Calculated properties

- sinoite (Si2N2O), Cu_Si, net spin 4 μB at charge +1 and 3 μB at charge 0: HSE06 (remark: such barriers missed their lab check, and real ones can be far lower) classical barrier for hole capture at charge state 0 (configuration-coordinate diagram) 0.01 eV, Marcus hole-capture barrier, q = 0 0.01 eV
- a shorted capacitor of wurtzite Zn0.67Mg0.33O (0001) between Re(0001) electrodes, 8 cation planes thick, ordered alloy with zigzag chains of the rarer cation, hcp Re strained to fit the film, single domain: r2SCAN+rVV10 (remark: not checked against measurements) mean bulk cation–anion polar displacement along the out-of-plane direction 0.61 Å
- monoclinic HfO2 (P21/c), Ba on Hf's site next to a vacancy of O, in its lowest form at each charge: DD-r2SCAN (remark: not checked against measurements) transition level ε(0/-1) measured from the VBM 5.15 eV, pressure coefficient of the (0/-1) transition level relative to the valence band maximum 18 meV/GPa, pressure coefficient of E_C − ε(0/-1) -10 meV/GPa
- amorphous SiO2 with 4.1 OH per nm², C atom (in C2H5OSi; bonded to 2 H, O and C) of the adsorbed product of the step O-H* + (O)2Si(OEt)2* → (O)3Si(OEt)* + EtOH (earlier: Si(OEt)4 binds at O-H and loses OEt as EtOH, then the grafted group loses OEt as EtOH to another O-H), coverage 0.69 per nm²: HSE06 ΔSCF on r2SCAN+rVV10 geometries (remark: its lab check passed, but had no case like this; one small patch, and a learned potential made the glass; the surface is metastable, as it has a lower form; the product may have lower forms) binding energy E_b of the carbon 1s level with respect to the vacuum level of the surface without adsorbates (calibrated to one measured line) 292.06 eV
- 4H-SiC (P6_3mc), Mg_Si-C_i complex, on the quasi-cubic site of Si, net spin 0 μB at charge +2 and 1 μB at charge +1, in a metastable form at charge +2: HISS (remark: it has rearranged away from the named sites; the same atoms are lower as another defect; such barriers missed their lab check, and real ones can be far lower) classical barrier for hole capture at charge state +1 (configuration-coordinate diagram) 0.00 eV, Marcus hole-capture barrier, q = +1 0.00 eV
- SiH3CH3 on nickel-terminated δ-Ni2Si(100) (axes b < a < c) with a pre-existing silicon coverage of 13.4 atoms per nm², 1.05 nm² cell: r2SCAN+rVV10//rev-vdW-DF2 (remark: the same calculation in rev-vdW-DF2 missed its lab check on clean surfaces; it may split as it lands; it binds differently on the clean surface) E_ads − E_ads(clean surface), positive if weaker 1.71 eV
- wurtzite GaN (P6_3mc), P_N-v_N complex, charge +1, C1 symmetry, atom: the defect's P, with 4 Ga as neighbours: r2SCAN on-site force constant along the stiffest axis (all other atoms fixed) 22.2 eV/Å², on-site force constant along the intermediate principal axis (all other atoms fixed) 21.5 eV/Å², self-force constant along the softest principal axis with the rest of the lattice frozen 18.9 eV/Å²
- non-crystalline InGaZnO4 formed by cooling at 3 kelvin per picosecond, O atom (bonded to 2 In and 1 Ga; 3.73 Å from the defect) at an O vacancy (charge +2; the missing O was bonded to 1 Ga and 2 Zn; nearest metals Zn at 2.2 Å, Ga at 2.7 Å, Zn at 2.8 Å, Zn at 3.0 Å and Ga at 3.5 Å): r2SCAN (remark: not checked against measurements; a learned potential made the glass; includes a lasting rearrangement of the glass; without the cell's charged background, about 0.2 eV higher per unit of positive charge; with the core hole its sign may differ) initial-state contribution to the O 1s binding energy shift from the average over O atoms in the defect-free film 0.11 eV, O 1s binding energy shift in the initial-state approximation, relative to the same atom without the defect 0.07 eV
- bilayer of GaSe-type GaInTe2 (Te-Ga-In-Te from the bottom) in AbbA BccB stacking, sites lettered from the bottom, anions in capitals: HSE06 on r2SCAN+rVV10 geometries (remark: not checked against measurements) calculated band gap 1.56 eV
- H2* → 2 H* on F-precovered Ru(0001) (11.8 F/nm²), 1.02 nm² cell: RPBE//rev-vdW-DF2 (remark: not checked against measurements) ΔE_r (each adsorbed species calculated separately) 0.03 eV
- indium gallium oxide (amorphous, 1 In per 2 Ga), O atom (bonded to 1 In and 2 Ga; 3.29 Å from the defect) at interstitial H (charge -1; as a hydroxyl; nearest metals Ga at 2.4 Å, Ga at 2.4 Å, Ga at 2.5 Å, Ga at 2.7 Å and In at 2.9 Å): LAK on r2SCAN geometries (remark: such values missed their lab check; a learned potential made the glass; metals trap two of the electrons, and in HSE06 such forms are almost never as stable as charge +1; includes a lasting rearrangement of the glass) oxygen-17 quadrupolar coupling C_Q 4.23 MHz
- Rh (Fm-3m), vacancy-assisted antimony migration, on Rh's site, paired with a vacancy of Rh: r2SCAN QTAIM charge of Sb in the ground-state configuration 0.67 e, μ(Sb) in the lowest-energy state 0 μ_B, relaxation volume in the lowest-energy state 0.5 Å³, shortest Sb-Rh distance in the lowest-energy state 2.66 Å
- otherwise H-covered Si(001)-2×1, reaction GeH3SiH3(g) → GeH3* + SiH3* (dissociative adsorption) at the two atoms of one dimer (bare Si and bare Si), 2.36 nm² cell: transition-state theory on rev-vdW-DF2//r2SCAN+rVV10 (remark: r2SCAN+rVV10 missed its lab check on barriers; a lower path may exist) log10 of the rate constant (s⁻¹) for reaction from the adsorbed state at 800 °C 8.8, log10 of the rate constant (s⁻¹) for reaction from the adsorbed state at 1000 °C 9.4
- bare wurtzite ZnO(10-10), reaction ZnEt* → Zn* + Et* (further dissociation; following ZnEt2 → ZnEt* + Et*; the grafted Zn is bonded to one O of the surface), 1.34 nm² cell: RPBE//r2SCAN+rVV10 (remark: not checked against measurements; a lower path may exist) activation energy 1.93 eV, energy barrier of the reverse step 0.15 eV
- hydroxylated α-Al2O3(0001) surface bearing 15.3 bridging OH per nm², reaction O-SiHCl2* + H2O → O-SiHCl(OH)* + HCl (co-reactant's ligand exchange; following O-H* + SiHCl3 → O-SiHCl2* + HCl; the grafted Si is bonded to one O of the surface), 1.37 nm² cell: r2SCAN+rVV10 E_HOMO − E_vac of the slab before the reaction step -6.31 eV, energy of the slab's lowest unoccupied state relative to the vacuum level before reaction -0.97 eV, post-reaction HOMO level of the slab relative to E_vac (any gaseous by-product removed) -6.41 eV, E_LUMO of the reacted slab vs. vacuum (any gas-phase product removed) -1.08 eV
- monoclinic ZrO2 (P2_1/c), Y_Zr, charge 0, spin 1/2, about C1 symmetry, nucleus: Y with 7 O at 2.17 to 2.37 Å, part of the defect, 2.37 Å from the atom with the most spin: HSE06 (remark: a lower, rearranged state exists; the isotropic part lacks core polarization) isotropic part of the ⁸⁹Y hyperfine tensor 3.31 MHz, A_dip(⁸⁹Y) (A∥ = A_iso + 2A_dip) 0.12 MHz
- Pd2Al3 (P-3m1), N at a vacancy of Pd near Pd on Al's site, replacing one 1a Al atom: PBEsol + defect scattering theory (remark: not checked against measurements; probably only metastable against splitting into two defects) orientationally averaged specific residual resistivity (dilute limit) 40.2 μΩ cm per at.%
- the reaction 13 Al(CH3CH(CH2)CH3)3(g) + 9 Cu(P(CH3)3)(acac)(g) → Cu9Al4(s) + 9 Al(CH3CH(CH2)CH3)2(acac)(g) + 21 CH3C(CH2)CH3(g) + 9 P(CH3)3(g) + 21/2 H2(g), acac: acetylacetonate: CCSD(T) with measured sublimation enthalpies and rev-vdW-DF2's formation energy of the solid ΔH_298K for the reaction -8.58 eV
- interstitial H near the interface of orthorhombic Hf0.5Zr0.5O2(100) on amorphous Al2O3, 0.2 Å into the orthorhombic Hf0.5Zr0.5O2 from interface 2, bonded to 1 O at charge +1, bonded to 1 Al at charge -1: r2SCAN (remark: one site in one model; shallow levels aren't counted; its depth differs with its charge) stable charge q for E_F at the VBM of orthorhombic Hf0.5Zr0.5O2 1 e, equilibrium defect charge state for E_F at the orthorhombic Hf0.5Zr0.5O2 CBM -1 e
- tetragonal SrTiO3, Tc_Ti, charge -1, spin 1, about C2h symmetry, nucleus: O with 2 Ti at 1.92 to 1.98 Å and 3 Sr at 2.74 to 2.78 Å, 4.39 Å from the atom with the most spin, mean of 4 alike: r2SCAN on HSE06 geometries (remark: some of the distortion may be the host's own; in a test radical the isotropic part was over 25% off the all-electron value) ¹⁷O hyperfine coupling (A_xx + A_yy + A_zz)/3 -0.64 MHz, electron–nuclear dipolar coupling constant T for ¹⁷O (A∥ = A_iso + 2T) -0.37 MHz
- reaction acac* → CH3C(CH)O* + CH3CO* on Cu(111), acac: acetylacetonate: harmonic transition-state theory on RPBE//rev-vdW-DF2 log10 of the forward rate constant in s⁻¹ at 300 °C -0.5
- NF3 on Si0.5Ge0.5(100) whose Si–Ge dimers carry OH on Si and H on Ge, alternating sides along the row, coverage 0.82 per nm², intact: r2SCAN+rVV10 (remark: one random arrangement of the alloy; at best metastable, as a reacted form is lower in r2SCAN+rVV10) Bader charge on the adsorbate (net, positive for electron loss) -0.03 e, ΔE_vac on adsorption 0.01 eV
- InAlP2 (P-4m2), Ag_i: DD-RSH-CAM (remark: a lower state may be missing; less sure for a partly filled d or f shell; a charge may not be stable; this method missed its lab check) transition level ε(+1/-1) measured from the VBM 2.28 eV, transition level ε(+1/-1) measured down from the CBM 0.10 eV
- CoSi2 (Fm-3m), added Sn atom, having taken the site of one Si, which it pushed off: r2SCAN + defect scattering theory (remark: not checked against measurements; less reliable, as a host atom has left its site) Δρ_0/c in the dilute limit 17.6 μΩ cm per at.%
- Hf at the coincidence interface of Mo(110) with O-terminated α-quartz SiO2(0001), one solute atom per 1.19 nm², matched at 17:6 surface cells, rotated by 4.7°, SiO2 strained by -0.9% and -4.3%: PBEsol (remark: the same calculation in r2SCAN missed its lab check; an idealized interface, with no sites tried inside the SiO2; the partner has distorted; the conductor would break within itself first; the fracture surfaces are metastable; the bare oxygen-rich face may have a lower form) change in ideal work of separation per segregant atom, Rice-Wang thermodynamic model, segregant on the Mo fracture surface (negative if embrittling) 0.70 eV
- otherwise clean Ge(001)-(2×1) surface, reaction GaCH3* → Ga* + CH3* (decomposition of an adsorbed fragment; the group's CH3 moves to a surface Ge atom that is three or more bonds from its site) bridging neighbouring atoms of two dimers in one row (Ge and Ge), 2.56 nm² cell: rev-vdW-DF2//r2SCAN+rVV10 (remark: r2SCAN+rVV10 missed its lab check on barriers) activation energy 0.54 eV, energy barrier of the reverse step 0.93 eV
- Mg-doped cubic BN (F-43m) with 6.25% of the B sites substituted (5.3×10²¹ cm⁻³), periodic array of neutral dopants, at the undoped r2SCAN lattice, no spin-orbit coupling: r2SCAN (remark: not checked against measurements) change in VBM energy due to doping, with the host atom cores as reference 0.334 eV, band-unfolding weight of the VBM state 74 %, magnesium character of the valence band edge 2.8 %, host-core-aligned shift of the conduction band minimum (CBM) with doping 0.062 eV, remaining spectral weight at the bottom of the conduction band 95 %, proportion of the CBM wavefunction residing on Mg 4.6 %
- beta-Ga2O3 (C2/m), Li_Ga, charge 0, spin 1, on the Ga site with 4 O at a mean 1.84 Å, about C1 symmetry, nucleus: Ga with 6 O at 1.92 to 2.08 Å, 4.41 Å from the atom with the most spin: DD-PBE0 on HSE06 geometries (remark: the isotropic part lacks core polarization) ⁶⁹Ga isotropic hyperfine coupling -27.7 MHz, dipolar hyperfine coupling T(⁶⁹Ga) (A∥ = A_iso + 2T) 0.26 MHz
- bare Pt(111), C atom (bonded to 3 H and C; C-C 1.51 Å) of intact adsorbed acetylacetone (enol), coverage 0.94 per nm²: PBEsol ΔSCF on r2SCAN+rVV10 geometries (remark: not checked against measurements) core-level C 1s binding-energy shift (relative to C bonded to 3 H and C in gaseous Hacac, 1.50 Å from its heavy neighbour, after adding the adsorbate-free surface's work function) -1.02 eV
- 3.12 cat.% Al + 3.12 cat.% Gd co-doped tetragonal Hf0.5Zr0.5O2 (P42/nmc) with compensating O vacancies on 1.56% of O sites, stress-free, one quasi-random Hf15Zr15AlGdO63 cell: HSE06 (remark: not checked against measurements; the tetragonal cell is distorted, and is tetragonal only on average) direction-averaged optical permittivity 4.50
- clean InP(110), C atom (bonded to H, O and 2 C) of intact adsorbed iPrOH, coverage 0.68 per nm²: r2SCAN+rVV10 length of the C–H bond 1.10 Å, length of the C–O bond 1.46 Å, bond distance R(C–C) 1.51 Å, z coordinate relative to the highest non-hydrogen atom of the slab without adsorbate 2.5 Å